We ran r2SCAN+rVV10 on the reaction CH2CH(CH3)2* → H* + CH2C(CH3)2(g) (β-hydride elimination; the group's β H atom goes to the Si atom that bore the alkyl) at the two atoms of one dimer (Si-CH2CH(CH3)2 and Si-H) on (2×1)-reconstructed Si(001) slab with the remaining surface sites capped by H atoms (periodic cell with a 2.36 nm² cross section) and found that its change in the cell's outward dipole (at the transition state, from the surface before the step) is 0.48 e Å, its Hirshfeld charge of the reacting Si atom (at the transition state) is 0.11 e, its Hirshfeld charge of the reacting H atom (at the transition state) is -0.11 e and its change in the cell's outward dipole (after the step, with any gaseous product gone, from the surface before the step) is -0.16 e Å.
We ran r2SCAN+rVV10 on the etch step (*N)2(*NH)Si(OH) + H2O(g) → (*N)2Si(OH)2···*NH2 (H2O adding across the Si-N back bond (to *NH), with a neighbouring group of the surface as the proton's relay) on β-Si3N4(0001) with surface group densities of 6.0 nm⁻² for NH2 and 6.0 nm⁻² for NH (periodic slab with a lateral area of 1.50 nm²) and found that its change in the cell's outward dipole (with the products adsorbed, from the surface before the step) is 0.05 e Å.
We ran r2SCAN+rVV10 on the etch step (*O)3SiH + HF(g) + NH3(g) → (*O)2SiHF + *OH + NH3(g) (HF breaking the Si-O back bond, with NH3 as the proton's relay) on α-cristobalite SiO2(101) with 4.9 Si-H per nm² (periodic slab with a lateral area of 1.63 nm²) and found that its change in the cell's outward dipole (after the step, with any gaseous product gone, from the surface before the step) is 0.03 e Å.